Calculated properties

CdZr2 (I4/mmm); r2SCAN; volumetric mass density 7.34 g/cm³; energy above the lowest-energy combination of other phases -6 meV/atom; cohesive energy Ec 4.28 eV atom⁻¹; Fermi-level density of states 0.87 per eV per atom
ZrLi2S3 (P-1); r2SCAN; volumetric mass density 3.13 g/cm³; energy above the lowest-energy combination of other phases 22 meV/atom; cohesive energy Ec 4.66 eV atom⁻¹
ordered NaBr0.5Cl2.5 (C2/m); r²SCAN+rVV10; volumetric mass density 2.35 g/cm³; energy above the lowest-energy combination of other phases 49 meV/atom; cohesive energy Ec 2.40 eV atom⁻¹
CaCu5-type Fe5Th; r2SCAN; volumetric mass density 9.27 g/cm³; cohesive energy Ec 4.86 eV atom⁻¹; Fermi-level density of states 0.704 per eV per atom
CdZn(SCN)4 (P1); r2SCAN; volumetric mass density 2.06 g/cm³; cohesive energy Ec 4.52 eV atom⁻¹
Pd2PbBi2 (I4/mmm); r2SCAN; volumetric mass density 11.86 g/cm³; energy above the lowest-energy combination of other phases 78 meV/atom; cohesive energy Ec 3.29 eV atom⁻¹; Fermi-level density of states 0.43 per eV per atom
RaCdBiP (P4/nmm); r²SCAN+rVV10; volumetric mass density 7.82 g/cm³; energy above the lowest-energy combination of other phases 28 meV/atom; cohesive energy Ec 2.94 eV atom⁻¹; Fermi-level density of states 0.10 per eV per atom
Pt3Ta2Se8 (Pbam); r2SCAN; volumetric mass density 8.64 g/cm³; energy above the lowest-energy combination of other phases -52 meV/atom; cohesive energy Ec 4.83 eV atom⁻¹
Ti2InB (P63/mmc); PBE; volumetric mass density 5.60 g/cm³; energy above the lowest-energy combination of other phases 113 meV/atom; cohesive energy Ec 5.17 eV atom⁻¹; Fermi-level density of states 0.64 per eV per atom
Au2Sr (Imma); r2SCAN; volumetric mass density 10.78 g/cm³; energy above the lowest-energy combination of other phases -57 meV/atom; cohesive energy Ec 3.67 eV atom⁻¹; Fermi-level density of states 0.28 per eV per atom
Ni4Ge3P9 (P1), no spin; r2SCAN; volumetric mass density 4.92 g/cm³; cohesive energy Ec 4.07 eV atom⁻¹; Fermi-level density of states 0.302 per eV per atom
MgPdZn (P4/nmm); PBEsol; volumetric mass density 6.63 g/cm³; Fermi-level density of states 0.37 per eV per atom
Ni6Co6BaB6 (R-3m); r2SCAN; volumetric mass density 7.77 g/cm³; energy above the lowest-energy combination of other phases 40 meV/atom; cohesive energy Ec 5.24 eV atom⁻¹; Fermi-level density of states 0.60 per eV per atom
V2ZrSrO8 (I-4); r2SCAN; volumetric mass density 4.79 g/cm³; energy above the lowest-energy combination of other phases 53 meV/atom; cohesive energy Ec 6.31 eV atom⁻¹
Cs2ThO3 (C2/m); r2SCAN; volumetric mass density 6.75 g/cm³; energy above the lowest-energy combination of other phases -6 meV/atom; cohesive energy Ec 5.33 eV atom⁻¹; vs experimental value: Cs2ThO3 (cubic): density 6.349 g/cm³ (theoretical (X-ray) density)
ScPbO2F (P4mm); r2SCAN; volumetric mass density 6.90 g/cm³; energy above the lowest-energy combination of other phases 29 meV/atom; cohesive energy Ec 5.60 eV atom⁻¹
CdUO4 (Cmmm); r²SCAN+D4; volumetric mass density 8.11 g/cm³; energy above the lowest-energy combination of other phases -62 meV/atom
Ba4Sb3 (I-43d); r²SCAN+rVV10; volumetric mass density 5.33 g/cm³; energy above the lowest-energy combination of other phases 31 meV/atom; cohesive energy Ec 3.75 eV atom⁻¹; Fermi-level density of states 1.10 per eV per atom
alpha-gallium(III) fluoride; r2SCAN; volumetric mass density 4.56 g/cm³; cohesive energy Ec 4.27 eV atom⁻¹; vs experimental value: density 4.47 g/cm³ (rhombohedral), cohesive energy 4.35 eV per atom (heats of formation)
SnCuNiZr (F-43m); r2SCAN; volumetric mass density 8.71 g/cm³; energy above the lowest-energy combination of other phases 195 meV/atom; cohesive energy Ec 4.74 eV atom⁻¹; Fermi-level density of states 0.35 per eV per atom
AlAu2Ca (P6_3/mmc); PBE; volumetric mass density 9.04 g/cm³; energy above the lowest-energy combination of other phases 6 meV/atom; cohesive energy Ec 3.53 eV atom⁻¹; Fermi-level density of states 0.38 per eV per atom
ordered Na0.5Li0.5AlTe2 (I-4); r2SCAN; volumetric mass density 3.81 g/cm³; energy above the lowest-energy combination of other phases 15 meV/atom; cohesive energy Ec 3.20 eV atom⁻¹
Pb2Cs2O3 (Pmmn); r²SCAN+rVV10; volumetric mass density 6.59 g/cm³; energy above the lowest-energy combination of other phases 5 meV/atom; cohesive energy Ec 3.76 eV atom⁻¹
Zr5Si3 (I4/mcm); r2SCAN; volumetric mass density 5.87 g/cm³; cohesive energy Ec 6.14 eV atom⁻¹; Fermi-level density of states 0.808 per eV per atom; vs experimental value: Zr5Si3 (P63/mcm): density 5.9 g/cm³